In₂Al₃P₅ (space group I4̄m2) / vdW-DF3-opt2 / computed largest gap near EF: 1.365 eV / computed energy separation between the highest filled and lowest empty states: 1.365 eV